Mg3WN4 [Pmn21, orthorhombic] by hybrid DFT (HSE06) -> calculated band gap 4.44 eV
MnSnO4 [Pbcn, orthorhombic] by r2SCAN+rVV10 -> calculated band gap 1.42 eV
AcAsS [C2/m, monoclinic] by DFT (r2SCAN) -> calculated band gap 0.63 eV
CdSc2SeS3 [R-3m, rhombohedral] by DD-r2SCANH with spin-orbit coupling -> calculated band gap 1.96 eV